DFT results

Q: What does r2SCAN give for Ga₂HgO₄ (Fd3̄m, No. 227)?
A: The ρ_calc is 8.17 g/cm^3, the energy above the convex hull of competing phases is 48 meV/atom and the cohesive energy per atom is 4.06 eV atom⁻¹.

Q: What does r2SCAN give for Ta₄TiGe₃ (I4/mcm, No. 140)?
A: The ρ_calc is 12.62 g/cm^3, the energy above the convex hull of competing phases is -37 meV/atom, the cohesive energy per atom is 6.54 eV atom⁻¹ and the electronic density of states at the Fermi level N(EF) is 0.19 per eV per atom.

Q: What does r2SCAN+rVV10 give for WTe3O9 (R-3)?
A: The ρ_calc is 6.52 g/cm^3 and the cohesive energy per atom is 4.67 eV atom⁻¹.

Q: What does r2SCAN give for BaGeSi (P3m1, No. 156)?
A: The ρ_calc is 4.25 g/cm^3, the energy above the convex hull of competing phases is 84 meV/atom and the cohesive energy per atom is 3.99 eV atom⁻¹.

Task: estimate the r2SCAN result for BaGe₂O₅ (Cmce, No. 64).
Answer: ρ_calc 6.13 g/cm^3, energy above the convex hull of competing phases 29 meV/atom and cohesive energy per atom 5.24 eV atom⁻¹

Task: estimate the rev-vdW-DF2 result for ZrHI₃ (Ima2, No. 46).
Answer: ρ_calc 4.73 g/cm^3 and energy above the convex hull of competing phases 12 meV/atom

Q: What does r2SCAN give for NiFeB₂ (Pmc2₁, No. 26)?
A: The ρ_calc is 7.08 g/cm^3, the energy above the convex hull of competing phases is 20 meV/atom and the electronic density of states at the Fermi level N(EF) is 0.32 per eV per atom.

Q: What does r2SCAN+U give for V2O3F (Pmma)?
A: The ρ_calc is 4.50 g/cm^3 and the energy above the convex hull of competing phases is 3 meV/atom.
In experiments on V2O3F (rutile, P42/mnm), the density is 4.57 g/cm³ (X-ray density, X-ray cell).

Task: estimate the r2SCAN+rVV10 result for RaGe₂Te₃Se₂ (Fd3̄m, No. 227).
Answer: ρ_calc 5.68 g/cm^3, energy above the convex hull of competing phases 49 meV/atom and cohesive energy per atom 3.50 eV atom⁻¹

Task: estimate the r2SCAN result for Li3CaLaAu2Te2 (P4/nmm).
Answer: ρ_calc 6.83 g/cm^3, cohesive energy per atom 3.50 eV atom⁻¹ and electronic density of states at the Fermi level N(EF) 0.387 per eV per atom

Task: estimate the r2SCAN+rVV10 result for Rb3As9P2 (Pbcn).
Answer: ρ_calc 3.69 g/cm^3, energy above the convex hull of competing phases 14 meV/atom and cohesive energy per atom 2.98 eV atom⁻¹

Q: What does PBEsol give for TiNiSi-type CoMnGe?
A: The ρ_calc is 8.36 g/cm^3, the energy above the convex hull of competing phases is 35 meV/atom and the electronic density of states at the Fermi level N(EF) is 0.59 per eV per atom.